Computed values

HSE06 gives Fe on Ga's site next to In on Ga's site in β-Ga2O3 in C2/m (charge 0, spin 5/2, on the Ga site with 6 O at a mean 2.00 Å and the Ga site with 6 O at a mean 2.00 Å, about C1 symmetry, nucleus: O with 3 Ga at 1.86 to 2.09 Å and 1 Fe at 2.07 Å, 2.07 Å from the atom with the most spin) a ¹⁷O Fermi contact term of -9.89 MHz, a ¹⁷O dipolar hyperfine coupling T (A∥ = a_iso + 2T) of -2.97 MHz, a nuclear quadrupole coupling constant of ¹⁷O of -2.71 MHz, a nuclear quadrupole coupling asymmetry η of 0.38, a N↑ − N↓ in the atom's Voronoi cell of 0.085 electrons and a s-orbital spin population in the atom's PAW sphere of 0.006 electrons.
HSE06 on r2SCAN geometries predicts that C-site Co impurity at the 90-degree Shockley partial dislocation in C in Fd3̄m, No. 227 (Burgers vector 1/6⟨112⟩, line along ⟨110⟩, glide plane (111), core structure: glide set, with the double-period reconstruction, one defect per 10.1 Å of line) (remark: not checked against measurements) has a (0/-1) transition level above the bulk valence band maximum for the defect in bulk material of 3.27 eV and a (-1/-2) transition level above the bulk valence band maximum for the defect in bulk material of 4.59 eV.
r2SCAN gives Ge_i in amorphous ZrO₂ (charge state +4, averaged over cells) (remark: a learned potential made the glass) a Bader net charge qB of Ge at the initial site of the migration path of 2.48 e, a net magnetic moment (spin) before the hop of 0.0 μB, a Ge nearest-neighbor distance before migration of 1.76 Å and an E_strain(IS) of the amorphous host, migration of 8.01 eV.
PBEsol predicts that interstitial S in BN in F4̄3m, No. 216 (in the lowest-energy configuration along its migration path) (remark: a rival form or path lies close; not checked against measurements) has a defect relaxation volume in charge state +2 at EF = E_VBM of 19.7 Å³ and a trace of the relaxation volume tensor for q = +2, EF at the CBM of 20.6 Å³.
PBEsol ΔSCF on r2SCAN+rVV10 geometries gives a Si atom (in SiH3; bonded to 3 H, and to O of the surface) of the adsorbed product of the step O-H* + SiH3(NiPr2) → O-SiH3* + HNiPr2 on hydroxylated anatase TiO2(001), with 4.7 terminal OH per nm² (coverage 0.78 per nm²) (remark: not checked against measurements; the real surface's full reconstruction is left out; the product may have lower forms) a Si 2p3/2 core-level shift (CLS) referenced to Si coordinated by 3 H and N in gas-phase SiH₃(NiPr₂) of 0.20 eV.
harmonic transition-state theory on optB88-vdW//rev-vdW-DF2 predicts that the reaction Ni(iPr-dad)* → Ni(CH3CH(CH3)NCHCHNC(CH3)CH3)* + H* on Al-terminated Ni2Al3(10-11) (iPr-dad: 1,4-diisopropyl-1,4-diazabutadiene) (remark: the same calculation in rev-vdW-DF2 missed its lab check on barriers) has a log₁₀ of the forward rate constant kf (s⁻¹) at 200 °C of 5.1, a log₁₀ of the forward rate constant kf (s⁻¹) at 300 °C of 6.5, a log₁₀ of the forward rate constant kf (s⁻¹) at 400 °C of 7.5 and a log₁₀(k_−1/s⁻¹), reverse step, per site with θ = 1 for each reacting adsorbate, T = 300 °C of 6.6.
r2SCAN-D4//ωB97X-D3(BJ) predicts that the gas-phase silylation reaction RuOF₄ + SiH₂Cl₂ → RuO(SiHCl₂)F₃ + HF (remark: not checked against measurements; a species has a lower, rearranged form) has a reaction enthalpy ΔHr (298 K) of -70.5 kJ/mol.
HSE06 gives Tc on the Mg site in rock-salt MgO (spin state with total moment 2 μB for defect charge +1 and 1 μB for defect charge 0) (remark: the carrier changes its orbital on the way; from an extrapolated curve; such barriers missed their lab check, and real ones can be far lower) an Eb,n (classical, CC diagram, q = +1 before capture) of 0.33 eV and a classical barrier for hole capture at charge state 0 (configuration-coordinate diagram) of 1.74 eV.
LDA gives tetragonal (P42/nmc) HfO2 with La on 6.25% of the cation sites and compensating vacancies on 1.56% of the O sites (clamped to the polar phase's (001) plane at 0% biaxial strain, in its own lowest orientation, one quasi-random Hf30La2O63 cell) (remark: not checked against measurements; the tetragonal cell is distorted, and is tetragonal only on average) a computed bandgap energy (counting any defect levels) of 4.1 eV.
r2SCAN with HSE06 band edges predicts that interstitial Co in B-Ta₂O₅ (remark: a lower state may be missing) has a 0–0 transition energy for hole capture starting from charge state +1 of 3.19 eV, a Franck-Condon shift dFC for capture of a hole by a center of charge +1 of 0.91 eV, an average phonon energy ⟨ħω⟩ for hole trapping at a defect of charge +1 of 54 meV, a lower limit on the Huang–Rhys factor for hole capture by a center of charge +1 of 16.9, a classical NMP hole-capture barrier (initial charge state +1) of 1.42 eV and a 300 K emission peak width (FWHM) for capture of a VBM hole by the +1 charge state of 0.59 eV.
PBEsol on r2SCAN geometries gives Li diffusion via vacancies in RhSi in Pnma, No. 62 (Si-site species + V_Si pair, cell setting with b < a < c) (remark: not checked against measurements) a solute–vacancy binding energy (positive = attractive) of 0.12 eV.
rev-vdW-DF2 predicts that CH₃CH(CH₃)OH on Mo(110) with 8.0 preadsorbed Cl atoms per nm² (cell cross-section 1.12 nm^2) (remark: the layer rearranges into a higher form than its reference, and a lower one may exist) has a shortest O–Mo bond length between adsorbate and surface of 2.22 Å, a length of the longest C-C bond within the adsorbed species of 1.52 Å and a carbon–oxygen bond length in the adsorbate of 1.48 Å.